First-principles data

| Crystal | Case | Functional | Remark | Smallest interatomic distance between non-bonded adsorbate H and surface C atoms [angstrom] | Largest change in d(F–H) from the free to the adsorbed molecule [angstrom] |
|---|---|---|---|---|---|
| HF on non-hydrogen-terminated diamond(100)(2×1) with symmetric dimer rows | coverage 0.99 per nm², intact | r²SCAN+rVV10 | a lower magnetic state wasn't used | 2.09 | 0.013 |